Simulation summary

Formula	System	Method	Remark	Result
Ce-doped polar orthorhombic Hf$_{0.5}$Zr$_{0.5}$O$_{2}$ (Pca2₁) with Ce on 25% of cation sites	σ = 0, Hf$_{12}$Zr$_{12}$Ce$_{8}$O$_{64}$ SQS (one configuration), monodomain, direction 1 = longest axis, direction 3 = +P defined from the fluorite structure	hybrid DFT (HSE06)	not checked against measurements; the polar phase is strongly distorted; functionals disagree widely	d33 piezoelectric coefficient -1.1 pm/V; substrate-clamped piezoelectric response d33,f along c -2.41 pm/V
In-substituted wurtzite Al$_{0.83}$Sc$_{0.17}$N (2.08% cation-site substitution)	stress-free, Al$_{39}$Sc$_{8}$InN$_{48}$ SQS supercell, one configuration, monodomain	DFT (r2SCAN)	the same calculation in r2SCAN+rVV10 missed its lab check	d33 piezoelectric coefficient 9.4 pm/V; d31 piezoelectric coefficient -3.7 pm/V; d15 piezoelectric coefficient -2.7 pm/V; substrate-clamped piezoelectric response d33,f along c 6.30 pm/V
zinc- and vanadium-codoped wurtzite AlN, with 4.17% and 2.08% of cation sites occupied, respectively	stress-free, Al$_{45}$Zn$_{2}$VN$_{48}$ SQS supercell, one configuration, monodomain	DFT-PBEsol	the same calculation in r2SCAN+rVV10 missed its lab check	d33 piezoelectric coefficient 6.4 pm/V; d31 piezoelectric coefficient -2.6 pm/V; d15 piezoelectric coefficient -3.0 pm/V; substrate-clamped piezoelectric response d33,f along c 4.68 pm/V
Ga/Ta co-substituted Pca2₁ Hf$_{0.5}$Zr$_{0.5}$O$_{2}$ (Ga on 3.12% of cation sites, Ta on 3.12% of cation sites)	σ = 0, Hf$_{15}$Zr$_{15}$GaTaO$_{64}$ SQS (one configuration), monodomain, direction 1 = longest axis, direction 3 = +P defined from the fluorite structure	DFT (LDA)	not checked against measurements	d33 piezoelectric coefficient -2.9 pm/V; d31 piezoelectric coefficient -2.1 pm/V; d32 piezoelectric coefficient -2.3 pm/V; d15 piezoelectric coefficient -2.4 pm/V; d24 piezoelectric coefficient 8.8 pm/V; substrate-clamped piezoelectric response d33,f along c -4.37 pm/V
Gd-substituted wurtzite GaN (4.17% cation-site substitution)	stress-free, Ga$_{46}$Gd$_{2}$N$_{48}$ SQS supercell, one configuration, monodomain	hybrid DFT (HSE06)	the same calculation in r2SCAN+rVV10 missed its lab check	d33 piezoelectric coefficient 3.2 pm/V; d31 piezoelectric coefficient -1.6 pm/V; d15 piezoelectric coefficient -3.3 pm/V; substrate-clamped piezoelectric response d33,f along c 2.34 pm/V
Hf$_{0.75}$Zr$_{0.25}$O$_{2}$:La (Pca2₁, 6.25% cation-site substitution, 1.56% of O sites vacant for charge balance)	σ = 0, Hf$_{23}$Zr$_{7}$La$_{2}$O$_{63}$ SQS (one configuration), monodomain, direction 1 = longest axis, direction 3 = +P defined from the fluorite structure	r2SCAN+rVV10	not checked against measurements	d33 piezoelectric coefficient -2.5 pm/V; d31 piezoelectric coefficient -2.6 pm/V; d32 piezoelectric coefficient -2.5 pm/V; d15 piezoelectric coefficient -3.3 pm/V; d24 piezoelectric coefficient 6.9 pm/V; substrate-clamped piezoelectric response d33,f along c -4.09 pm/V
wurtzite AlN with Ca on 4.17% of the cation sites and Hf on 4.17% of the cation sites	stress-free, one quasi-random Al44Ca2Hf2N48 cell, single domain	DFT-PBEsol	the same calculation in r2SCAN+rVV10 missed its lab check	d33 piezoelectric coefficient 8.6 pm/V; d31 piezoelectric coefficient -3.4 pm/V; d15 piezoelectric coefficient -3.4 pm/V; substrate-clamped piezoelectric response d33,f along c 6.00 pm/V
magnesium- and titanium-codoped wurtzite Al$_{0.67}$Sc$_{0.33}$N, with 2.08% and 2.08% of cation sites occupied, respectively	stress-free, Al$_{30}$Sc$_{16}$TiMgN$_{48}$ SQS supercell, one configuration, monodomain	hybrid DFT (HSE06)	the same calculation in r2SCAN+rVV10 missed its lab check	d33 piezoelectric coefficient 25.6 pm/V; d31 piezoelectric coefficient -9.0 pm/V; d15 piezoelectric coefficient -2.1 pm/V; substrate-clamped piezoelectric response d33,f along c 13.44 pm/V